- elementary step Ni(CH₃N(CH₂)CH₂CH₂N(CH₃)CH₃)_ad → Ni_ad + CH₃N(CH₂)CH₂CH₂N(CH₃)CH₃_ad on aluminum-terminated Ni₂Al₃(101̄1): harmonic transition-state theory on r2SCAN+rVV10//rev-vdW-DF2 (remark: the same calculation in rev-vdW-DF2 missed its lab check on barriers; the surface itself rearranges; a lower minimum than the products' lies just after the saddle) common logarithm of the rate constant of the back reaction in s⁻¹ per site, at 300 °C and unit coverages 3.8
- dissociation of adsorbed SiI₃OC(CH₃)(CHC(CH₃)(O)) into adsorbed acetylacetonate (acac) and adsorbed SiI₃ on the Co/Si-terminated (110) surface of CoSi₂, acac: acetylacetonate: harmonic transition-state theory on rev-vdW-DF2 (remark: this method missed its lab check on barriers; a lower path, on which other bonds change too, may exist) common logarithm of the rate constant of the back reaction in s⁻¹ per site, at 300 °C and unit coverages -1.6, log10 γ at 300 °C, γ = reaction probability per gas-surface collision 0.0
- cleavage of Si₃H₈* into SiH₃SiHSiH₃* + H* on a δ-Ni₂Si(100) slab (cell axes b < a < c) terminated by Ni and pre-covered by 5.7 Cl per nm², 1.05 nm² cell: harmonic transition-state theory on RPBE//rev-vdW-DF2 common logarithm of the rate constant of the back reaction in s⁻¹ per site, at 300 °C and unit coverages 7.4, log₁₀ of the reaction probability per gas-surface collision at 300 °C, without blocking by the layer -7.9
- reaction NiCp(NO)* → Ni(NO)* + (Cp)* on Ni(111): harmonic transition-state theory on RPBE//rev-vdW-DF2 (remark: a ligand is bound by another atom than usual; only an estimate, as no saddle converged) common logarithm of the rate constant of the back reaction in s⁻¹ per site, at 300 °C and unit coverages 4.6
- dissociation step *Al(CH₃)₂ → *Al(CH₃) + *CH₃ on the (111) facet of Pt: harmonic transition-state theory on RPBE//rev-vdW-DF2 (remark: no saddle, as the path falls straight to the products; a reactant or product has no intact minimum) common logarithm of the rate constant of the back reaction in s⁻¹ per site, at 300 °C and unit coverages 7.8
- surface reaction Al(CH₃)₃(ads) → Al(CH₃)₂(ads) + CH₃(ads) on Al/Ir-terminated IrAl(110) with preadsorbed Ir at a coverage of 15.6 nm⁻², 1.02 nm² cell: harmonic transition-state theory on RPBE//rev-vdW-DF2 (remark: an adsorbed state may be short-lived; no saddle, as the path falls straight to the products; may be too fast, as any rise to the separated fragments isn't counted; a reactant or product has no intact minimum) common logarithm of the rate constant of the back reaction in s⁻¹ per site, at 300 °C and unit coverages 8.0
- reaction IrCp(CO)2* → Ir(cyclo[CCHCHCHCH])(CO)2* + H* on Si-terminated IrSi(011) (axes b < a < c): harmonic transition-state theory on RPBE//rev-vdW-DF2 (remark: an adsorbate's ring lies on the surface, and has nearly left its metal) common logarithm of the rate constant of the back reaction in s⁻¹ per site, at 300 °C and unit coverages 4.4
- dissociation of adsorbed HCl into Cl* and H* on Mo(321) at a Cl precoverage of 7.2 nm⁻², 1.11 nm² cell: harmonic transition-state theory on RPBE//rev-vdW-DF2 (remark: the saddle has no imaginary mode on a rigid slab; the saddle is mainly another motion than the bond's breaking) common logarithm of the rate constant of the back reaction in s⁻¹ per site, at 300 °C and unit coverages -0.4